Computed values

crystal; system; method; remark; result
N_O in a-InGaZnO4; on a threefold-coordinated O site with Ga (1.85, 1.86 Å) and Zn (2.11 Å) neighbors in the pristine host; DD-PBE0; "a learned potential made the glass; not checked against measurements, and a related check on crystals missed; a single hole may be bound too weakly; one site in one model; includes a lasting rearrangement of the glass"; "transition level below conduction band (+1/0) 1.06 eV; transition level above valence band (+1/0) 2.27 eV"
the reaction SiClN(CH3)2* → SiN(CH3)2* + Cl* on Ni/Si-terminated NiSi(111); -; rev-vdW-DF2; -; "Si-Cl distance in the transition state (breaking bond) 2.94 Å; magnitude of the transition state's imaginary frequency (rigid slab) 85 cm-1; net Bader charge on the adsorbate in the transition state -0.79 e; zero-point correction to the forward barrier -0.02 eV"
amorphous Al2O3 surface with F at an areal density of 7.2 atoms/nm²; C atom (bonded to 2 H and C, and to Al of the surface) of intact adsorbed AlEt3, surface coverage 0.90 nm⁻²; r2SCAN+rVV10; "one small patch, and a learned potential made the glass; the surface is metastable, as it has a lower form; partly dissociated, with a bond stretched by over 18%; a bond of the surface opens"; "bond length C-H 1.11 Å; bond length C-C 1.53 Å; bond length C-Al (to the surface) 2.00 Å; height above the adsorbate-free surface's top heavy atom 0.5 Å"
gas-phase reaction BF3(NMe3) → BF3 + NMe3; -; a collision-limit estimate on ωB97M-V//PBE0-D3(BJ); not checked against measurements; "log10 of an upper bound on the high-pressure rate constant in s⁻¹ (200 °C) 5.6; log10 of an upper bound on the high-pressure rate constant in s⁻¹ (300 °C) 7.8; log10 of an upper bound on the high-pressure rate constant in s⁻¹ (400 °C) 9.4"
an adlayer of N(CH3)2 on Mo(111); 1.2 nm² cell; rev-vdW-DF2; a forced packing, past saturation; "work function (6.7 per nm²) 3.12 eV; mean Bader charge per adsorbate (6.7 per nm²) -0.51 e; work function (7.5 per nm²) 3.12 eV; mean Bader charge per adsorbate (7.5 per nm²) -0.51 e"
wurtzite-type AlN with boron substituted on 4.17% of the cation sites; (0001) film, in-plane biaxial strain -2%, a single quasi-random Al46B2N48 configuration; DFT (LDA); the same calculation in HSE06 missed its lab check; calculated band gap (counting any defect levels) 4.75 eV
clean W(110) compared with amorphous SiO2 with an OH density of 4.1 nm⁻²; initial uptake of dichlorobis(cyclopentadienyl)hafnium with no inhibitor, under 10 Pa of precursor; transition-state theory on optB88-vdW//r2SCAN+rVV10 (no better than guessing on published processes); "r2SCAN+rVV10 missed its lab check on sticking probabilities; first steps on ideal surfaces, not a film's selectivity; one patch of a glass that a learned potential made; the reference surface relaxed to a lower form; the slab has a lower form; this approach missed its lab check on selectivity; uptake on SiO2 may be too low; uptake on W(110) may be too high"; "log10 of the uptake rate on W(110) over that on SiO2 (250 °C) 2.2; log10 of the uptake rate on W(110) over that on SiO2 (350 °C) 3.0"
Cu in place of one Rh atom 4.3 Å below the Rh(111) surface; -; rev-vdW-DF2; -; "height of Cu above the clean surface's top atoms -4.35 Å; displacement of Cu from the lattice site 0.02 Å; distance from Cu to the nearest Rh 2.69 Å; Bader charge of Cu 0.21 e; largest displacement of a host atom 0.01 Å"
amorphous SiO2 surface bearing 4.1 OH groups per nm²; full inhibitor layer of pyridine (bound by pyridine → pyridine*), 1.45 nm² supercell, coverage of 2.1 molecules/nm²; transition-state theory on r2SCAN+rVV10; "this method missed its lab check on layers' densities and losses; one more molecule would fit; one patch of a glass that a learned potential made; the slab has a lower form; this layer may not form"; "log10 of the rate constant of molecular desorption in s⁻¹ (150 °C) 8.3; log10 of the rate constant of molecular desorption in s⁻¹ (250 °C) 9.9; log10 of the rate constant of molecular desorption in s⁻¹ (350 °C) 11.0; log10 of the rate constant of molecular desorption in s⁻¹ (450 °C) 11.8"
HO2⁻ oxidation of the silicon–hydrogen bond of SiHF2-H in aqueous medium; stepwise oxidative pathway, 1 M etchant, 3 added explicit waters; DLPNO-CCSD(T)/CBS//B3LYP-D4 plus ωB97M-V/SMD solvation; "this method missed its lab check; no saddle was found, so a constrained structure stands in for it"; Gibbs energy of the first transition state relative to the separated reactants (Si-O forms and H transfer, 25 °C) 20.8 kJ/mol
amorphous In-Ga-Zn oxide (In:Ga:Zn = 1:1:2); "Ga atom (bonded to 4 O; 3.08 Å from the defect) at interstitial H (charge -1; as a hydroxyl; nearest metals Ga at 2.4 Å, In at 2.6 Å, Zn at 2.9 Å, Ga at 3.1 Å and Ga at 3.3 Å)"; LAK on r2SCAN geometries; "such values missed their lab check; a learned potential made the glass; metals trap two of the electrons, and in HSE06 such forms are almost never as stable as charge +1; includes a lasting rearrangement of the glass"; quadrupole coupling C_Q of ⁷¹Ga -11.3 MHz
NH adsorbed on the Al/Co-terminated CoAl(110) surface; -; optB88-vdW//rev-vdW-DF2; the same calculation in rev-vdW-DF2 missed its lab check; formation energy (against NH3(g) and H2(g)) -0.55 eV
gas-phase reaction InHCl2 → InHCl + Cl; -; a collision-limit estimate on ωB97M(2)//PBE0-D3(BJ); not checked against measurements; "log10 of an upper bound on the high-pressure rate constant in s⁻¹ (200 °C) -25.6; log10 of an upper bound on the high-pressure rate constant in s⁻¹ (300 °C) -18.2; log10 of an upper bound on the high-pressure rate constant in s⁻¹ (400 °C) -13.0"
AsGa; H_i–V_As complex, spin-1/2 center with charge +1, near-Cs symmetry; PBEsol on HSE06 geometries; this charge is never the stable one; "net spin on all the As atoms 0.31 electrons; net spin on all the Ga atoms 0.60 electrons; net spin on all the H atoms 0.09 electrons"
monoclinic (P21/c) Hf0.5Zr0.5O2 with Y on 12.5% and Ge on 6.25% of cation sites and compensating vacancies on 3.12% of O sites; relaxed lattice parameters and positions (zero stress), one Hf13Zr13Y4Ge2O62 SQS, no configurational averaging; DFT-PBEsol; -; "mean static permittivity (at fixed strain) 18.6; lowest principal static permittivity (at fixed strain) 15.9; middle principal static permittivity (at fixed strain) 19.3; highest principal static permittivity (at fixed strain) 20.7"
gas-phase reaction of RuCl2(CO)2 with NH3 giving the oxidative-addition product RuH(NH2)Cl2(CO)2; -; r2SCAN-D4//ωB97X-D3(BJ); the same calculation in ωB97M-V missed its lab check on transition metals' reaction enthalpies; reaction enthalpy at 298 K 45.3 kJ/mol